Computed values

K4V7CuAs8 [C2, no. 5] by DFT-r2SCAN -> ΔE_f -0.56 eV atom⁻¹
FeRuAl2 [P4/mmm, no. 123] by DFT-r2SCAN -> ΔE_f -0.47 eV atom⁻¹
CoRh3O6 [R3, no. 146] by DFT-r2SCAN -> ΔE_f -0.98 eV atom⁻¹
BaW2Te5 [P-1, no. 2] by DFT-r2SCAN -> ΔE_f -0.54 eV atom⁻¹
Cr3Mn3In2 [P4mm] by DFT-r2SCAN -> ΔE_f 0.04 eV atom⁻¹
Tc5RuSb [P2_1/m, no. 11] by DFT-r2SCAN -> ΔE_f 0.04 eV atom⁻¹
CuRuO3 [P2/m, no. 10] by DFT-r2SCAN -> ΔE_f -0.96 eV atom⁻¹
Al6WO12 [P-1] by DFT-HSE06 -> ΔE_f -2.86 eV atom⁻¹